Calculated properties

At the r²SCAN+D3(BJ) level, a 2D sheet of rhombohedral UO2F2 (uranium difluoride dioxide) [R-3m, no. 166] (1 layer) shows a harmonic mean of the directional hole effective masses of 4.201 m₀.
At the HSE06 level, Ag substituting for Pd (site 2 of 3) in Mg2Pd3Sn2 [R3m] (1 in 12) (remark: doubtful: it includes the strain energy of another functional's geometry) shows an energy of substitution of 1.66 eV.
According to r²SCAN+SOC, Cu replacing Au in tetragonal Pd2AuGa2 [P4/mbm, no. 127] (1 in 6) has a density of states within about 0.4 eV of the Fermi energy of 0.282 states/eV per atom.
At the HSE06 level, monoclinic La8Pt2Se2TeS3 [C2/m, no. 12] (remark: doubtful: it includes the strain energy of another functional's geometry) shows an excess enthalpy over a mechanical mixture of Imma La4PtSeS2 and Imma La4PtSeTe2 of 18.11 meV atom⁻¹.
According to HSE06, neutral F at an interstitial site in monoclinic Ga7P3As2Sb2 [Cm, no. 8] (42-atom cell) has a calculated largest energy gap near the Fermi level of 0.292 eV and a calculated gap between the highest occupied and lowest unoccupied levels of 0.000 eV.
According to r²SCAN, a (100)-oriented tetragonal BaGa2Ge2 surface [I4/mmm, no. 139] (13.4 Å film) (remark: doubtful) has a density of states within about 0.2 eV of the Fermi energy of 0.407 states/eV per atom.
At the PET-MAD-S 1.6 (machine-learned potential) level, monoclinic Zn3Hg4STe6 [Cm, no. 8] shows a bulk elastic modulus of 44 GPa.
At the r²SCAN level, W replacing Zr (site 2 of 2) in tetragonal Zr4NbC5 [I4/mmm, no. 139] (5% W) shows an a-axis lattice constant of 3.287 Å, a cell length c of 23.21 Å, an avg. dopant–NN distance (6 neighbors) of 2.234 Å and an atomic volume change ΔΩ/Ω_0 of -1.076 %.
According to LDA, a (11-20)-oriented rhombohedral HfTeH2 surface [R3m, no. 160] (7.1 Å film) has an ionisation energy of 5.12 eV.
At the GGA-PBEsol level, triclinic RbSnSe2S [P-1, no. 2] shows a mean electronic dielectric constant ε_∞ of 6.226 and a zero-frequency electronic refractive index (directional average) of 2.495.
At the r²SCAN level, a (100) slab of YZnGa3 (about 8 Å thick) (remark: doubtful) shows a density of states within about 0.2 eV of the Fermi energy of 0.275 states/eV per atom.
At the HSE06 level, a (10-11)-oriented rhombohedral AgCu8 surface [R-3, no. 148] (3.8 Å film) (remark: doubtful) shows a work function of 4.31 eV.
At the r²SCAN level, Ga replacing Ni in tetragonal Ti2Pt2NiCuAl2 [P-4m2, no. 115] (1 in 4) shows a density of states within about 0.4 eV of the Fermi energy of 0.518 states/eV per atom.
According to PET-OMat-S (machine-learned potential), a (100)-oriented tetragonal BaNiAuP surface [P4/nmm, no. 129] (5.8 Å film) has a surface formation energy of 0.66 J/m2.
At the HSE06 level, a (010)-oriented monoclinic AgCdGaTe3 surface [Cm, no. 8] (6.7 Å film) shows an E_vac − E_CBM of 3.69 eV.
According to vdW-DF3-opt2, Sc3Cu2Al [P4/mmm] has a density of states within about 0.2 eV of the Fermi energy of 0.683 states/eV per atom.